First-principles data

When a Cr substitutional on Ca (11-fold site) in Ca3SiO [Imma] (substituted fraction x = 1/18) is calculated with hybrid DFT (HSE06), the calculated gap between filled and empty levels is 0.108 eV, the net spin moment of the cell is 4 μB and the largest spin moment on one atom is 3.445 μB.
When SnGe4Si7 [P3m1] is calculated with GFN1-xTB (tight binding), the calculated gap between filled and empty levels is 0.101 eV.
When a neutral Se interstitial in SnGeSe2 [Cm] (48-atom cell) is calculated with HISS+SOC, the calculated gap between filled and empty levels is 0.000 eV.
We ran DFT (PBEsol) on an In substitutional on Cd (next to 3 S and 1 Te) in MgCd2STe2 [P3m1] (substituted fraction x = 1/8) and found that its calculated gap between filled and empty levels is 0.000 eV.